Pt3Si/β-Ga2O3(100) metal-semiconductor junction by r2SCAN with HSE06 band edges (remark: this method failed its lab check) → n-type SBH 0.81 eV, p-type SBH 3.38 eV
CrB/O-terminated diamond(111) metal-semiconductor junction by r²SCAN → interface energy E_int -3.30 J/m²
Tl(0001)/HfO2(210) (polar orthorhombic hafnia type) interface by r2SCAN+rVV10 (remark: this method failed a lab check: a work of adhesion's change between two substrates) → ideal work of separation (W_sep) 0.67 J/m², min(W_sep, 2γ_metal) 0.67 J/m², wetting angle 65 degrees
Pd2Ge/H-terminated diamond(100) metal-semiconductor junction by r2SCAN with HSE06 band edges (remark: this method failed its lab check) → n-type SBH 4.92 eV, p-type SBH 0.38 eV
AlNbO4(001) [C2/m] on a Ta3N5(023) [Cmcm] substrate by r2SCAN+rVV10 → separation work 1.94 J/m², minimum interfacial distance 1.99 Å, potential step due to the interface dipole -0.14 eV
single-layer WSi2N4 on a 1T-TaS2 electrode by r2SCAN+rVV10 → unrelaxed interfacial cleavage energy 0.314 J/m², interlayer distance 3.247 Å, WF of the contact 5.195 eV, vacuum level (VL) shift due to the added sheet -0.162 eV
ZrTe3 on Ge(001) by r²SCAN → interface energy E_int 0.57 J/m²
ScZn/4H-SiC(0001) metal-semiconductor junction by r²SCAN → interface energy E_int 1.55 J/m²